Calculated properties

Calculations on the reaction Mo(CO)6 → Mo(CO)5* + CO at a full inhibitor layer of 1,3-dimethylimidazol-2-ylidene (bound by IMe → IMe*; 0.9 per nm²) on OH-terminated amorphous Al2O3 (7.2 OH nm⁻²) (slab cell with a surface area of 1.11 nm²) with optB88-vdW//r2SCAN+rVV10 (remark: not checked against measurements; one patch of a glass that a learned potential made; the slab has a lower form) yield an ETS relative to the separated reactants of 0.03 eV, an Ea from the adsorbed state of 1.03 eV, a reaction energy from the separated reactants to the adsorbed products of -0.57 eV and a ΔE_rxn (separated reactants → separated products) of -0.31 eV.
With B2GP-PLYP-D3(BJ)//ωB97X-D3(BJ), we obtain for the electron-induced loss of a singly charged fluorine cation from gas-phase MoOF3 leaving neutral MoOF2 and 2 free electrons (remark: not checked against measurements) a reaction threshold energy from thermochemistry at 0 K of 22.04 eV.
With LAK on r2SCAN geometries, we obtain for an O atom (bonded to 1 Ga and 3 Zn; 3.09 Å from the defect) at an O vacancy (charge 0; the missing O was bonded to 2 In, 1 Ga and 1 Zn; nearest metals Ga at 1.7 Å, In at 2.1 Å, In at 2.4 Å, Zn at 2.7 Å and Zn at 2.9 Å) in amorphous phase of In-Ga-Zn-O with 2:1:3 cation stoichiometry (remark: such values missed their lab check; a learned potential made the glass; it may ionize in a larger cell) a nuclear quadrupole coupling constant C_Q of ¹⁷O of 1.65 MHz.
Calculations on the elementary step CuO(acac)* → CuO* + acac* over the Cu(111) slab (acac: acetylacetonate) with optB88-vdW//rev-vdW-DF2 (remark: the same calculation in rev-vdW-DF2 missed its lab check; an earlier saddle may be higher) yield a transition-state energy relative to the adsorbed reactant of 0.87 eV.
Calculations on CHOH* → HCO* + H* on Ni(111) with rev-vdW-DF2 (remark: not checked against measurements) yield a reaction energy with each species adsorbed separately of -0.49 eV.
With LC-ωPBE-D3(BJ)/SMD//B3LYP-D4 with no outer waters, we obtain for the ligand-exchange equilibrium [Y(H2O)8]³⁺ + C5H7O2⁻ ⇄ [Y(C5H7O2)(H2O)6]²⁺ + 2 H2O in aqueous medium (ligand, in any protonation state: acetylacetonate) (remark: the same calculation in ωB97M-V/SMD missed its lab check; the method's mean absolute error on like measurements is 8.8 log units) a log10 of the complex formation constant at 25 °C of 15.5.
With LAK + Landauer transport, we obtain for Al substituting for Mo at the (112)[1-10] symmetric tilt grain boundary in C11b MoSi2 (4.89 solute atoms per nm²) (remark: the same calculation in r2SCAN missed its lab check on pure metals' clean boundaries; may not be converged; sensitive to the cell, as the crystal has few channels) an increase in resistance-area product over the clean boundary of -3.8 fΩ m², an areal resistance of 12.5 fΩ m², a 1 − T̄ (T̄ = mean electron transmission probability) of 59.4 % and a Landauer conductance divided by cross-sectional area of 0.04733 ×10¹⁵ S/m².
Calculations on pseudomorphic Ru on Pd(110) (1 monolayer) with r2SCAN+rVV10 (remark: the slab's magnetism may be an artefact) yield a vacuum level relative to the Fermi level of 4.36 eV, a d_min(first layer–Pd_sub) of 2.63 Å, an atoms-in-molecules (AIM) charge per atom of the first layer of 0.24 e, an absolute value of the Hirshfeld-projected spin moment per atom, top layer of 2.40 μ_B and a top-layer εd relative to EF of -1.24 eV.